| compound | symmetry | case | theory | result |
|---|---|---|---|---|
| wurtzite AlN | P63mc | C on N's site next to Ti on Al's site, charge +1, spin 1/2, about C3v symmetry, nucleus: Al with 4 N at 1.89 to 1.90 Å, 2.97 Å from the atom with the most spin | HSE | ²⁷Al C$_Q$ 1.43 MHz; quadrupole asymmetry parameter 0.00; Voronoi spin population of the atom -0.002 electrons; N$_s$↑ − N$_s$↓ in the atom's PAW sphere 0.001 electrons; p-projected spin magnetization within the atom's PAW sphere -0.002 electrons; N$_d$↑ − N$_d$↓ in the atom's PAW sphere -0.001 electrons |
| α-alumina | R$\bar{3}$c, no. 167 | N-on-O substitution adjacent to a Cl-on-O substitution, charge +1, spin 1/2, about C1 symmetry, nucleus: Al with 4 O at 1.75 to 2.13 Å, 1 N at 2.02 Å and 1 Cl at 2.15 Å, 2.02 Å from the atom with the most spin | r2SCAN on HSE06 geometries | ²⁷Al C$_Q$ 7.68 MHz; Voronoi spin population of the atom 0.007 electrons |